When Gd3BiO6 [R-3] is calculated with HSE06 hybrid DFT, the computed band gap is 4.21 eV. When InBO2 [P-3m1] is calculated with r2SCAN meta-GGA, the computed band gap is 1.25 eV. We ran HSE06 hybrid DFT on Tl2Ta2O7 [Imma] and found that its computed band gap is 0.59 eV. When MgNiTa4O12 [Cmmm] is calculated with PBE0, the computed band gap is 5.21 eV. When KGd(CO3)2 [C2/c] is calculated with r2SCAN meta-GGA, the computed band gap is 4.39 eV. We ran GW (G0W0@r2SCAN) on Y6PtCl10 [P-1] (start: r²SCAN) and found that its computed band gap is 1.45 eV. We ran HSE06 hybrid DFT on Sr3TiGe2O9 [P-3m1] and found that its computed band gap is 4.26 eV. When ScCoSi2 [Cmcm] is calculated with r2SCAN meta-GGA, the computed band gap is 0.00 eV. We ran HSE06 hybrid DFT on PbMg2O4 [P4122] and found that its computed band gap is 3.05 eV. We ran r2SCAN meta-GGA on MgPd2Pb2 [P-3m1] and found that its computed band gap is 0.00 eV. When NaBNH5 (NaAB) [Pbca] is calculated with HSE06 hybrid DFT, the computed band gap is 5.55 eV. We ran HSE06 hybrid DFT on RbGa2Al5O2N6 [Cmc21] and found that its computed band gap is 4.34 eV. When CoNiBeGe [F-43m] is calculated with r2SCAN meta-GGA, the computed band gap is 0.00 eV. We ran HSE06 hybrid DFT on MgSi30As34 [C2/m] and found that its computed band gap is 0.72 eV. When Sr3CrO5 [P4/ncc] is calculated with HSE06 hybrid DFT, the computed band gap is 3.55 eV. We ran r2SCAN meta-GGA on TlIn(BO3)2 [R32] and found that its computed band gap is 1.91 eV. When KGe3P3 [Pbam] is calculated with r2SCAN+rVV10, the computed band gap is 1.46 eV. When Ag3Al2V3O12 [Ia-3d] is calculated with HSE06 hybrid DFT, the computed band gap is 3.44 eV. We ran HSE06 hybrid DFT on Gd2RuO6 [P212121] and found that its computed band gap is 1.44 eV. When BiSb4Te2 [R-3m] is calculated with r2SCAN+D4, the computed band gap is 0.00 eV. We ran HSE06 hybrid DFT on Mg3ZnTeSe3 [P3m1] and found that its computed band gap is 2.51 eV. We ran r2SCAN+rVV10 on SrTh2SnBiSb [P3m1] and found that its computed band gap is 0.00 eV. When LiMgInS3 [Imm2] is calculated with r2SCAN+rVV10, the computed band gap is 1.55 eV. We ran r2SCAN+rVV10 on ZrMo3Te6I2 [P63/mmc] and found that its computed band gap is 0.16 eV. When Ac2Hf2O7 [Fd-3m] is calculated with r2SCAN meta-GGA, the computed band gap is 5.01 eV. We ran HSE06 hybrid DFT on ordered Mg0.25Hg0.75S [P-43m] and found that its computed band gap is 1.37 eV. When Zn20Ge2Si18AsN39 [P1] is calculated with DD-RSH-CAM with spin-orbit coupling, the computed band gap is 3.67 eV. When wurtzite aluminum monophosphide [P63mc] is calculated with r2SCAN+rVV10, the computed band gap is 2.26 eV. Measurements on AlP (F-43m) find a band gap of 2.42 eV (298 K). We ran HSE06 hybrid DFT on Cs7KZr4Ti6Ge6O35Te [P1] and found that its computed band gap is 3.69 eV. When Ta4BSe8 [R3m] is calculated with HSE06 hybrid DFT, the computed band gap is 0.19 eV. We ran r2SCAN meta-GGA on Cr2GeO6 [Pmn21] and found that its computed band gap is 0.00 eV. When ZnMoN2 [R3m] is calculated with HSE06 hybrid DFT, the computed band gap is 1.12 eV.